Task: estimate the PBEsol result for the band of the Ge-H stretch of GeH bonded to three Si (one mode per cell) at the reacting site after the step GeH4(g) → GeH3* + H* (at neighbouring atoms of two dimers in one row (bare Ge and bare Ge)) on bare Si(001)-2×1 (simulation cell of 2.4 nm²) (remark: not checked against measurements; the product may have lower forms).
Answer: IR intensity per cell with the field normal to the surface 14 km/mol

Task: estimate the PBEsol result for the band of the antisymmetric deformation of SiH3 bonded to O (2 modes per cell) at the reacting site after the step O-H* + SiH3(NiPr2) → O-SiH3* + HNiPr2 on amorphous SiO2 with 4.1 OH per nm² (1.5 nm² cell) (remark: not checked against measurements; one small patch, and a learned potential made the glass; the product may have lower forms).
Answer: IR intensity per cell with the field normal to the surface 55 km/mol